Calculated properties

r²SCAN run on monoclinic Li2Pb2S3 (C2/m, #12) finished: energy of formation = -1.02 eV/atom
r²SCAN+rVV10 run on orthorhombic Mg3Sn5O8 (Cmm2, #35) (remark: doubtful: it includes the strain energy of another functional's geometry) finished: energy of formation = -1.83 eV/atom
LDA run on monoclinic Cr2Ag2SbS6 (C2/m, #12) (remark: doubtful: it includes the strain energy of another functional's geometry) finished: energy of formation = -0.38 eV/atom
r²SCAN run on orthorhombic Hf2V2SiGe (Cmcm, #63) finished: energy of formation = -0.73 eV/atom